Simulation summary

YFeC2 (Amm2) by DFT (r2SCAN) → DOS within ~0.2 eV of E_F 0.439 states/eV per atom, avg. Fermi velocity v_F 2.968 10⁵ m/s, spin polarization ratio near the Fermi energy -46.60 %, largest atomic spin magnetic moment 1.934 μ_B
InGaAl4N2P4 (Cm) by DFT-PBEsol → E_f -0.55 eV per atom
Mo3S7TeV (No. 156), in the unit cell of TaMo3S7Te by r2SCAN+D3(BJ) → ⟨d_NN⟩ 2.429 Å, average nearest-neighbor distance at the 6-coordinate V site 2.377 Å
Co2TiZr (No. 225) by WC → total magnetic moment per atom 0.40 μ_B/atom
thortveitite-type In2O7Si2, under biaxial strain of -4.5% in the (010) plane, other dimensions fixed by DFT-PBEsol → CBM effective mass 0.38 m₀
GePdTi (No. 62), at 5 GPa by OFR2 → calculated bandgap energy 0.00 eV
Ag2SiTe3 (No. 8) by DFT-PBEsol → cell volume per atom 29.6 Å3/atom
BiFTe (No. 186) by PET-MAD-S 1.6+D3(BJ) (machine-learned potential) → elastic constant C44 3.40 GPa, VRH Poisson's ratio 0.351
AuF6Ir (No. 148) by TM → total magnetic moment per atom 0.25 μ_B/atom
Ag3Ga2Sr (No. 191) by hybrid DFT (HSE06) → DOS within ~0.2 eV of E_F 0.374 states/eV per atom
Mg2BeZn2Te5 (I-4m2) by DFT (r2SCAN) → direction-averaged hole mass m_h (harmonic mean) 0.374 m₀
Al3Mn4Ti2 (No. 164) by DFT-PBEsol → lattice parameter along the a axis 4.171 Å, cell parameter along the c axis 7.601 Å, ρ 5.747 g/cm³, ⟨d_NN⟩ 2.411 Å